Within HSE12, a Pb$_{\mathrm{Sn}}$ center in tetragonal SnAg$_2$BeSe$_4$ (space group I-42m) (sublattice concentration 1/4) is found to have a calculated widest gap in the density of states around E$_F$ of 0.257 eV and a calculated E$_{LUMO}$ − E$_{HOMO}$ of 0.257 eV.

tetragonal ordered Hf$_{0.5}$Zr$_{0.5}$Pd$_6$In (space group I4/mmm) was studied in WC, where its density of states N(E) averaged over approximately E$_F$ ± 0.4 eV equals 0.466 states/eV per atom.

A neutral V$_{\mathrm{Sc}}$ center (next to 3 Ga and 4 Pd) in orthorhombic Ga$_3$PdSc$_4$ (space group Pmm2) (32-atom cell, μ$_i$ = μ$_i$(pure element)) was studied in r2SCAN-L (remark: doubtful: it includes the strain energy of another functional's geometry), where its formation energy equals 2.89 eV.

A (001) film of VMo11 (about 13 Å thick ({110} on the underlying cubic axes), with W for the outermost Mo) was studied in PBEsol, where its work function Φ equals 4.92 eV.

Within HSE06, a neutral Ti-on-Nb antisite in TiNbZn4 (space group F-43m) (24-atom cell, from the pure elements) (remark: doubtful: it includes the strain energy of another functional's geometry) is found to have a formation energy of -0.10 eV.

Within r2SCAN+D3(BJ)-ATM+SOC, the (101) face of tetragonal Zn$_4$PtHf$_5$ (space group P4/mmm) (film thickness 9.7 Å) (remark: doubtful: it includes the strain energy of another functional's geometry) is found to have a surface energy γ of 2.22 J/m².

Within PBEsol, the (10-10) face of hexagonal AlYMg (space group P-62m) (film thickness 19.0 Å) is found to have a calculated energy gap of 0.00 eV.

Within r2SCAN+SOC, a Sb$_{\mathrm{Hg}}$ center in tetragonal ordered Cd$_{0.25}$Hg$_{0.25}$Zn$_{0.5}$Te (space group P-4m2) (sublattice concentration 1/4) (remark: doubtful: it includes the strain energy of another functional's geometry) is found to have a substitutional energy of 2.25 eV.

tetragonal Cs$_2$GeI$_4$ (space group I4/mmm) was studied in r²SCAN, where its lattice parameter a equals 5.891 Å and its unit-cell edge length c equals 19.24 Å.

orthorhombic CuFeBa$_4$O$_4$F$_4$ (space group Cmmm) was studied in r²SCAN (remark: doubtful), where its spin polarisation of the electronic states near the Fermi level equals 66.05 %.

The (001) face of orthorhombic Pd$_3$Tl$_2$Se$_4$ (space group Fmmm) (film thickness 12.0 Å) was studied in LDA, where its calculated energy gap equals 0.51 eV.

A Ru$_{\mathrm{Ga}}$ center in GaAs (gallium monoarsenide) (sublattice concentration 1/16) was studied in PBEsol (remark: doubtful), where its substitutional energy equals 2.21 eV.

The (101) surface of FePt2 (space group I41/amd) (7.6 Å film) was studied in PBEsol, where its work function Φ equals 5.18 eV.

The (110) face of L21 GaNi$_2$Zr (film thickness 8.5 Å) was studied in rev-vdW-DF2, where its work function Φ equals 4.04 eV.

Within TM, the (11-20) face of rhombohedral HgK$_2$Cs$_2$Sb$_2$ (space group R-3m) (film thickness 6.1 Å) (remark: doubtful: it includes the strain energy of another functional's geometry) is found to have a surface energy γ of 0.20 J/m².

The (001) surface of ZnTa2O6 (space group P42/mnm) (9.2 Å film) was studied in HSE06, where its valence band maximum below the vacuum level equals 8.93 eV.

An As$_{\mathrm{N}}$ center (site 2 of 3) in rhombohedral Al$_5$GaN$_5$P (space group R3) (sublattice concentration 1/10) was studied in HSE06, where its calculated widest gap in the density of states around E$_F$ equals 2.072 eV and its calculated E$_{LUMO}$ − E$_{HOMO}$ equals 2.072 eV.

trigonal Zn$_2$SrF$_6$ (space group P-31m) was studied in PBEsol (remark: doubtful), where its harmonic mean of the directional hole effective masses equals 4.888 mₑ.

A neutral V$_{\mathrm{Te}}$ center (site 2 of 10) in monoclinic WTa$_4$Te$_{10}$ (space group Cm) (simulation box of 45 atoms) was studied in r2SCAN+rVV10, where its density of states N(E) averaged over approximately E$_F$ ± 0.4 eV equals 0.506 states/eV per atom.

Cd3HgSe4 (space group Pmn21) was studied in PET-MAD-S 1.6 (machine-learned potential), where its ΔH$_f$ equals -0.64 eV/atom.

Within r²SCAN, the (010) surface of Ba2SrWO6 (space group C2/m) (9.0 Å film) is found to have a surface energy γ of 1.04 J/m².

Within PET-OMat-S (machine-learned potential), SrMnNiGe2 (space group I-4m2) is found to have a V/N of 17.9 Å^3/atom.

The (110) face of tetragonal InAgAu (space group I4mm) (film thickness 11.2 Å) was studied in HSE06, where its density of states N(E) averaged over approximately E$_F$ ± 0.2 eV equals 0.204 states/eV per atom.

Within r2SCAN+SOC, a neutral In$_{\mathrm{Sc}}$ center (next to 8 Au, 3 In and 3 Sc) in trigonal InAu$_3$Sc$_2$ (space group P-3m1) (36-atom cell, μ$_i$ = μ$_i$(pure element)) (remark: doubtful: it includes the strain energy of another functional's geometry) is found to have a formation energy of 1.76 eV.